Q: What does HSE06 give for an O vacancy near the interface of amorphous Al2O3 on bixbyite In2O3(001) (2.4 Å into the bixbyite In2O3 from interface 1, at a site bonded to 4 In) (remark: one site in one model; shallow levels aren't counted)?
A: The stable defect charge q over the entire band gap of bixbyite-type In₂O₃ is 2 e.